Within PBEsol ΔSCF on r2SCAN+rVV10 geometries, a C atom (bonded to 3 H and Al; one of 3 alike) of intact adsorbed AlMe3 on AlN(0001) surface with 3/4 of the topmost Al atoms terminated by NH₂ and the remaining 1/4 by NH₃ (coverage 1.00 per nm²) (remark: not checked against measurements; the slab has an unscreened polarization field) is found to have a core-level C 1s binding-energy shift (relative to C bonded to 3 H and Al in gaseous AlMe3) of -2.42 eV. Within ωB97M-V//ωB97X-D3(BJ), the gas-phase ion-pair formation e⁻ + ZrCl4(OMe2) → ZrCl4⁻ + Me2O⁺ + e⁻ (remark: not checked against measurements) is found to have a thermochemical threshold energy at 0 K of 8.81 eV. Within ωB97M-V/SMD//B3LYP-D4, the aqueous-phase attack of the H₂F₃⁻ ion that cleaves the Si–N bond of Si(NH₂)₃-NHSiH₃ (a cluster representing silicon nitride) (3 further explicit waters, etchant at 1 mol/L, associative path) (remark: this method missed its lab check; probably overstates the barrier, as another protonated group would leave first; ωB97M-V's Si-N barriers are far below those from measured etch rates) is found to have a Gibbs energy barrier at 25 °C (largest rise from the reactants or any minimum reached first) of 39.1 kJ/mol and a log10 of the Eyring rate per bond in s⁻¹ (25 °C, 1 mol/L of etchant) of 6.0. Within LDA, monoclinic (P21/c) HfO2 with La on 6.25% of the cation sites and compensating vacancies on 1.56% of the O sites (stress-free, one quasi-random Hf30La2O63 cell) (remark: not checked against measurements) is found to have a shortest edge of the pseudocubic cell of 5.071 Å, a middle edge of the pseudocubic cell of 5.182 Å and a longest edge of the pseudocubic cell of 5.224 Å. Within r²SCAN, a Ga atom (bonded to 4 O; 2.90 Å from the defect) at interstitial H (charge -1; as a hydroxyl; nearest metals Zn at 2.4 Å, In at 2.7 Å, In at 2.8 Å, Ga at 2.9 Å and In at 3.1 Å) in amorphous 2:2:1 indium-gallium-zinc oxide (remark: not checked against measurements; a learned potential made the glass; metals trap two of the electrons, and in HSE06 such forms are almost never as stable as charge +1; without the cell's charged background, about 0.2 eV higher per unit of positive charge; with the core hole its sign may differ) is found to have an initial-state Ga 1s binding-energy shift (relative to its element's mean in the defect-free film) of 0.41 eV and an initial-state Ga 1s binding-energy shift (relative to the same atom without the defect) of -0.04 eV. the calcium–krypton neutral-atom pair in isolation (lowest electronic state found, classical scattering by the repulsive part of the potential, by centre-of-mass energy) was studied in scalar-relativistic CCSD(T) (remark: not checked against measurements; less sure, as one determinant describes the pair poorly), where its momentum-transfer cross section (at 100 eV) equals 4.53 Å², its momentum-transfer cross section (at 300 eV) equals 2.56 Å² and its momentum-transfer cross section (at 1000 eV) equals 1.22 Å². Within transition-state theory on r2SCAN+rVV10, the reaction Mo(PhEt)2 → C16H19Mo* + H* (by C-H scission, on the surface's metal atoms; Mo(PhEt)2 = bis(ethylbenzene)molybdenum) at a full inhibitor layer of aniline (bound by aniline → C6H6N* + ½ H2; 4.5 per nm²), less one molecule per cell, on bare TiN(100) surface (1.78 nm² cell, gas at 10 Pa) (remark: not checked against measurements; a structure isn't fully relaxed; assumes that the H is carried off; other bonds change too; with estimated vibrations) is found to have a log10 of the net rate per site in s⁻¹, ignoring competing reactions (150 °C) of -11.8, a log10 of the net rate per site in s⁻¹, ignoring competing reactions (250 °C) of -9.9 and a log10 of the net rate per site in s⁻¹, ignoring competing reactions (350 °C) of -8.5. Mo(110) with adsorbed CHCHC(O)CHCHC was studied in r2SCAN+rVV10//rev-vdW-DF2 (remark: the same calculation in rev-vdW-DF2 missed its lab check), where its formation energy (against CH4(g), H2O(g) and H2(g)) equals 4.32 eV. Within transition-state theory on HSE06-D3(BJ)//r2SCAN+rVV10, the reaction N-H* + MoOF4 → N-MoOF3* + HF at a full inhibitor layer of acetic acid (bound by AcOH + NH2* → C2H3O2* + NH3; 4.3 per nm²), less one molecule per cell, on a-Si₃N₄ slab terminated by NH₂ (4.3 nm⁻²) and NH (4.3 nm⁻²) (1.16 nm² cell, gas at 10 Pa) (remark: not checked against measurements; its edge-sharing tetrahedra may be unusually reactive; one patch of a glass that a learned potential made; the slab has a lower form; with estimated vibrations) is found to have a log10 of the net rate per site in s⁻¹, ignoring competing reactions (250 °C) of 1.2, a log10 of the net rate per site in s⁻¹, ignoring competing reactions (400 °C) of 0.9 and a log10 of the net rate per site in s⁻¹, ignoring competing reactions (550 °C) of 0.8. Within ωB97M-V//PBE0-D3(BJ), the gas-phase reaction P(OEt)3 → P(OEt)2 + OEt (remark: not checked against measurements) is found to have a bond dissociation enthalpy at 298 K of 385.9 kJ/mol, a Gibbs energy of reaction at 298 K and 1 bar of 324 kJ/mol, a Gibbs energy of reaction at 500 K and 1 bar of 280 kJ/mol and a Gibbs energy of reaction at 700 K and 1 bar of 236 kJ/mol. Within ωB97M-V//r2SCAN+rVV10, the reaction Zr(NMe2)* + 3 F* → Zr vacancy + ZrF3(NMe2)(g) at a top Zr atom (originally bonded to 6 F) on β-phase ZrF₄(100) (1.54 nm² cell) (remark: not checked against measurements) is found to have a desorption energy of the etch product of 3.97 eV. The reaction [C5H13O2Si]* + Hf(NEtMe)4 → NEtMe* + [C5H13O2Si]Hf(NEtMe)3* (Hf(NEtMe)4 = tetrakis(ethylmethylamido)hafnium) at a full inhibitor layer of trimethoxy(propyl)silane (bound by Si(nPr)(OMe)3 + H* → SiC5H13O2* + CH4O; 2.5 per nm²) on OH-terminated amorphous HfO₂ (6.7 OH nm⁻²) (1.19 nm² cell) was studied in r2SCAN+rVV10 (remark: not checked against measurements; from a constrained structure, not a true saddle; one patch of a glass that a learned potential made), where its transition-state energy (relative to the separated reactants) equals 1.70 eV and its activation barrier (from the adsorbed state) equals 2.45 eV. the Σ3 (110) twist grain boundary in fluorite CoSi2 was studied in RPBE (remark: not checked against measurements; may include another fault beside the boundary; a lower structure may exist), where its grain boundary energy equals 0.577 J/m². Within PBEsol on HSE06 geometries, the model's 4 N atoms bonded to four Ga in the Al0.25Ga0.75N in a stack of pseudomorphic Al₀.₂₅Ga₀.₇₅N/GaN(0001) (remark: atoms' shifts narrowly missed their lab check; one small model of the interface; the alloy is an ordered stand-in; includes this model's interface dipole) is found to have a mean initial-state N 1s binding-energy shift (relative to the mean line inside the GaN) of 0.01 eV, a lowest initial-state N 1s binding-energy shift (relative to the mean line inside the GaN) of 0.01 eV and a highest initial-state N 1s binding-energy shift (relative to the mean line inside the GaN) of 0.01 eV. The reaction Ru(dmbd)(CO)3 → C9H9O3Ru* + H* (dissociative adsorption; dmbd = 2,3-dimethylbutadiene) on clean Ru(0001) (1.01 nm² cell) was studied in RPBE//r2SCAN+rVV10 (remark: not checked against measurements; a further reaction gives a lower product; other bonds change too), where its reaction energy (from the separated reactants to the product) equals -0.78 eV. interstitial hydrogen in amorphous indium gallium zinc oxide (In:Ga:Zn = 1:1:2) (162-atom sample no. 3, Fermi level at the conduction band minimum, against ½H2) was studied in HSE06 (relaxed in HSE06) (remark: a learned potential made the glass; not checked against measurements), where its formation energy at the most stable site (charge +1) equals -0.81 eV and its formation energy at the most stable site (charge -1, counting only the hydride at -1) equals 0.98 eV. Within HSE06, shandite-type Ni₃Sn₂S₂ (space group No. 166) (r2SCAN structure) is found to have a ballistic conductance per area (across the (0001) plane) of 0.367 ×10¹⁵ S/m², a ballistic conductance per area (across the (10-10) plane) of 0.512 ×10¹⁵ S/m², a ballistic conductance per area (across the (11-20) plane) of 0.509 ×10¹⁵ S/m² and a ballistic conductance per area (across the (10-11) plane) of 0.494 ×10¹⁵ S/m². the reaction CH₂CHC* + O* → CHCHC* + OH* on the Ir(111) surface was studied in RPBE//rev-vdW-DF2, where its activation barrier from the separately adsorbed reactants equals 1.46 eV. (benzene)(1,3-cyclohexadiene)ruthenium adsorbed on hydroxylated monoclinic ZrO2(-111), with 4.5 bridging OH per nm² (coverage 0.75 per nm², intact) was studied in RPBE-D3//r2SCAN+rVV10 (remark: not checked against measurements), where its adsorption energy (negative if bound) equals -0.95 eV. The etch step (*O)3SiCl + H2O(g) → (*O)3Si(OH) + HCl(g) (H2O replacing Cl) on (101)-oriented α-cristobalite SiO₂ with 4.9 single surface silanol groups per square nanometer (1.63 nm² cell) was studied in HSE06-D3(BJ)//r2SCAN+rVV10 (remark: not checked against measurements), where its adsorption energy before reaction (negative if bound) equals -0.73 eV, its reaction energy (from the separated reactants to the separated products) equals -0.12 eV, its reaction energy (from the separated reactants to the adsorbed products, before desorption) equals -0.57 eV and its desorption energy of the gaseous product equals 0.44 eV. Ga-site As (AsGa) in indium gallium zinc oxide (ZnInGaO₄) (space group No. 160) (ordered model, charge +2) was studied in PBEsol (remark: its small supercell probably lowers the symmetry), where its distance from As to O (the 3 nearest O) equals 1.78 Å, its stretching force constant between As and O (the 3 nearest O) equals 14.3 eV/Å², its distance from As to O (the 4th nearest O) equals 1.84 Å, its stretching force constant between As and O (the 4th nearest O) equals 8.1 eV/Å², its distance from As to O (the 5th nearest O) equals 1.86 Å and its stretching force constant between As and O (the 5th nearest O) equals 7.3 eV/Å². Within PBE0-D3(BJ), the gas-phase reaction ZrI4 + H2O → ZrI3(OH) + HI is found to have a magnitude of the transition state's imaginary frequency of 579 cm-1, a O-H distance in the transition state (breaking bond) of 1.438 Å, a Zr-I distance in the transition state (breaking bond) of 3.280 Å, a I-H distance in the transition state (forming bond) of 1.742 Å and a Zr-O distance in the transition state (forming bond) of 2.002 Å. the aqueous cleavage of the Ga-Sb bond of GaCl2(H2O)-SbH2 (a cluster model of GaSb) by HF (3 further explicit waters, etchant at 1 mol/L, a path on which the metal first binds the new group) was studied in LC-ωPBE-D3(BJ)/SMD//B3LYP-D4 (remark: this method missed its lab check; includes the metal's uptake of water; the metal may hold too few waters), where its Gibbs energy of the reactant complex relative to the separated reactants (25 °C) equals 2.6 kJ/mol, its Gibbs energy of the first transition state relative to the separated reactants (Ga-F forms and H transfer, 25 °C) equals 35.6 kJ/mol, its Gibbs energy of the first intermediate relative to the separated reactants (with the bond whole and a new group other than water on the metal, 25 °C) equals 1.7 kJ/mol, its Gibbs energy of the second transition state relative to the separated reactants (H transfer, 25 °C) equals 62.8 kJ/mol, its Gibbs energy of the second intermediate relative to the separated reactants (with the bond whole and a new group other than water on the metal, 25 °C) equals 32.5 kJ/mol and its Gibbs energy of the third transition state relative to the separated reactants (Ga-Sb breaks, 25 °C) equals 42.1 kJ/mol. the sodium–platinum neutral-atom pair in isolation (lowest electronic state found, spin-unrestricted) was studied in scalar-relativistic r2SCAN, where its expectation value of S² (0.6 Å apart) equals 0.76, its expectation value of S² (0.7 Å apart) equals 8.75, its expectation value of S² (0.8 Å apart) equals 1.14, its expectation value of S² (0.9 Å apart) equals 0.76, its expectation value of S² (1 Å apart) equals 0.75 and its expectation value of S² (1.1 Å apart) equals 0.75. Within ωB97M-V//ωB97X-D3(BJ), gaseous CoCp(CO)(N2) (name: carbonyl(cyclopentadienyl)(dinitrogen)cobalt) (remark: the double hybrid and the other functionals disagree; a ground state's spin is unsure) is found to have a vertical ionization energy of 6.85 eV. the reaction Ni(CH3N(CH3)CH2C(CH3)O)(dmap)* → Ni(dmap)* + CH3N(CH3)CH2C(CH3)O* on Ni(111) (dmap: 1-dimethylamino-2-propoxide) was studied in RPBE//rev-vdW-DF2 (remark: no saddle was found on the path), where its energy of the proposed path's top above the adsorbed reactant equals 0.22 eV. Al-site C paired with an Al vacancy (CAl–VAl) in alpha-alumina (charge +3, spin 5/2, about C1 symmetry, nucleus: Al with 6 O at 1.83 to 2.00 Å, 1.98 Å from the atom with the most spin) was studied in DD-PBE0 on HSE06 geometries, where its quadrupole coupling eQVzz/h of ²⁷Al equals 5.79 MHz and its net spin on the atom (in its Voronoi cell) equals -0.016 electrons. A substitutional C dopant paired with the H interstitial (C_Si–Hᵢ) in silicon-I (charge 0, spin 1/2, about C3v symmetry) was studied in r2SCAN on HSE06 geometries, where its net spin on all the C atoms equals 0.07 electrons, its net spin on all the H atoms equals 0.12 electrons and its net spin on all the Si atoms equals 0.81 electrons. Within rev-vdW-DF2, the elementary step SiCl₂* → SiCl* + Cl* on the Si termination of C54-TiSi₂(111) at 17.6 nm⁻² Si precoverage (1.36 nm² cell) (remark: this method missed its lab check on clean surfaces' barriers; the layer has a lower arrangement that the search missed; the surface itself rearranges; the layer rearranges into a lower form than its reference; the search may have missed a lower arrangement of the layer) is found to have an energy of the transition state relative to the gas-phase reactant of -2.11 eV and an energy of the transition state less that on the clean surface, both relative to the gas of -0.64 eV. Within HSE06, an In vacancy–H complex near the amorphous Al₂O₃/bixbyite In₂O₃(001) interface (3.7 Å into the bixbyite In2O3 from interface 1) (remark: one site in one model; not checked against measurements) is found to have a passivation reaction energy (negative if exothermic) exchanging atoms with H2 molecules (Fermi level at mid-gap of bixbyite In2O3) of -2.68 eV. Within LAK on r2SCAN geometries, a Ga atom (bonded to 4 O at 1.84 to 1.93 Å) in amorphous In-Ga mixed oxide with a molar In-to-Ga ratio of 3:1 (defect-free, quenched sample 3) (remark: such values missed their lab check; a learned potential made the glass) is found to have a quadrupole coupling C_Q of ⁷¹Ga of -21.0 MHz. Cu migration by the vacancy mechanism in Ti (space group P63/mmc) (on Ti's site, paired with a vacancy of Ti) was studied in RPBE on r2SCAN geometries (remark: the same calculation in r2SCAN missed its lab check on differences between solutes), where its activation energy of diffusion with equilibrium vacancies equals 2.78 eV and its activation energy of diffusion at a fixed vacancy concentration equals 0.70 eV.